At the CAM-B3LYP level, substitutional As on the S site (4-fold site) in BiCaS<sub>2</sub>Br (space group C2/m, #12) (1 in 12) shows a calculated electronic gap between occupied and empty levels of 4.127 eV, a total magnetic moment per cell of 1 μ_B and a largest atomic spin magnetic moment of 0.572 μ_B.

According to RS-DDH+SOC, neutral Ge on the Te site (site 4 of 4) in Ge<sub>7</sub>SSe<sub>2</sub>Te<sub>4</sub> (space group Cm, #8) (42-atom cell) (remark: doubtful: the k-points may have missed a band edge, or a crossing of bands) has a calculated electronic gap between occupied and empty levels of 0.138 eV.

At the vdW-DF-cx level, substitutional Sn on the S site in cooperite (PtS) (1 in 16) (remark: doubtful: the moment doesn't fit the electron count, so bands are partly filled on this k-mesh) shows a calculated electronic gap between occupied and empty levels of 0.000 eV.

At the GGA-PBEsol level, substitutional As on the S site in Hg<sub>2</sub>Cd<sub>2</sub>SSe<sub>3</sub> (space group P3m1, #156) (1 in 4) shows a calculated electronic gap between occupied and empty levels of 0.000 eV.

At the DD-r2SCANH level, Mg substituting for As in AsOF (space group P21/c) (1 in 8) shows a calculated electronic gap between occupied and empty levels of 4.303 eV, a total magnetic moment per cell of 1 μ_B and a largest atomic spin magnetic moment of 0.202 μ_B.

At the HSE level, Cd substituting for Ge in orthorhombic CuGeO3 (space group Pmma) (1 in 6) (remark: not the ground state) shows a calculated electronic gap between occupied and empty levels of 1.883 eV, a total magnetic moment per cell of 4 μ_B and a largest atomic spin magnetic moment of 0.783 μ_B.

According to DFT-LDA, a neutral Sb vacancy (site 1 of 3) in In2PSb (space group P3m1) (36-atom cell) has a calculated electronic gap between occupied and empty levels of 0.000 eV.

According to DFT-LDA, a neutral Au self-interstitial in AuRbI<sub>4</sub>O<sub>12</sub> (space group P1, #1) (36-atom cell) has a calculated electronic gap between occupied and empty levels of 0.293 eV.

At the HSE level, neutral vanadium on the Ta site in TaVO<sub>4</sub> (space group P2/c, #13) (24-atom cell) shows a calculated electronic gap between occupied and empty levels of 1.272 eV, a total magnetic moment per cell of 8 μ_B and a largest atomic spin magnetic moment of 1.648 μ_B.

At the DD-RSH-CAM level, substitutional Fe on the Hf site in cotunnite HfO<sub>2</sub> (space group Pnma, #62) (1 in 8) shows a calculated electronic gap between occupied and empty levels of 2.333 eV, a total magnetic moment per cell of 4 μ_B and a largest atomic spin magnetic moment of 3.754 μ_B.

According to rVV10, Ga<sub>6</sub>TeSe<sub>5</sub> (space group P3m1, #156) has a calculated electronic gap between occupied and empty levels of 0.137 eV.

According to r2SCAN+D3(BJ), a neutral Mo vacancy (site 1 of 4) in Mo<sub>4</sub>S<sub>3</sub>Se<sub>3</sub>Te<sub>2</sub> (space group Cm, #8) (24-atom cell) has a calculated electronic gap between occupied and empty levels of 0.094 eV.